DFT results

Co(CO)4 on Si-terminated CoSi2(111) with 5.4 I atoms per nm² preadsorbed, slab cell with a surface area of 1.12 nm²
functional: rev-vdW-DF2
minimum adsorbate–surface Co–Si distance: 2.62 Å
nearest-neighbour distance from adsorbate Co to surface Co: 2.77 Å
minimum adsorbate–surface C–Co distance: 1.82 Å
minimum adsorbate–surface C–Si distance: 2.19 Å
minimum adsorbate–surface O–Si distance: 1.82 Å
max. Co-C bond length (adsorbate): 1.83 Å